DFT-r2SCAN gives the point defect Mn_Si (site 2 of 4) in 8H-SiC (12.5% Mn) a total magnetization of the cell of 2.951 μ_B and a highest spin moment of any atom of 2.751 μ_B.
DFT-PBEsol predicts that Ni substituting for Cd in CdCN2 (space group R-3m) (1 in 8) has a total magnetization of the cell of 2 μ_B and a highest spin moment of any atom of 1.456 μ_B.
MGGAC gives the neutral point defect V_O in UOF4 (space group R3m, No. 160) (36-atom cell) a total magnetization of the cell of 2 μ_B and a highest spin moment of any atom of 1.048 μ_B.
rVV10 predicts that Cr substituting for Ge in Ge2As2Te5 (space group P-3m1) (1 in 8) (remark: doubtful: the moment doesn't fit the electron count, so bands are partly filled on this k-mesh) has a total magnetization of the cell of 3.762 μ_B and a highest spin moment of any atom of 3.303 μ_B.
DFT-r2SCAN gives the point defect Zr_V in FeVO4 (space group I-4m2, No. 119) (1 in 4) (remark: doubtful: the cell isn't fully relaxed) a total magnetization of the cell of 0.142 μ_B and a highest spin moment of any atom of 3.612 μ_B.
r²SCAN+D3(BJ)-ATM gives the point defect Ru_Nb in NbVO5 (space group Pnma, No. 62) (1 in 4) a total magnetization of the cell of 3 μ_B and a highest spin moment of any atom of 1.567 μ_B.
r²SCAN+rVV10 predicts that Bi substituting for Pb (site 1 of 2) in SrCaPb2Te4 (space group P2/m) (1 in 8) has a total magnetization of the cell of 1 μ_B and a highest spin moment of any atom of 0.469 μ_B.
DFT-r2SCAN gives the point defect Cd_Sn in LiNbO3-type ZnSnO3 (1 in 8) a total magnetization of the cell of 2 μ_B and a highest spin moment of any atom of 0.236 μ_B.